Simulation summary

We ran r²SCAN ΔSCF on r²SCAN+rVV10 geometries on a Ga atom (in C4H10Ga; bonded to 2 C, and to 2 O of the surface) of reacted GaEt3 (split into C4H10Ga (on O) and C2H5 (on Ga)) on clean a-InGaZnO4 slab (surface coverage 0.86 nm⁻²) (remark: its lab check passed, but had no case like this; one small patch, and a learned potential made the glass; other products may be lower) and found that its Ga 2p3/2 CLS relative to the substrate component is -0.85 eV, its Ga 2p3/2 BE shift from the substrate line (initial-state part only) is -0.66 eV and its Ga 2p3/2 core-level shift from the substrate line (final-state part only) is -0.19 eV.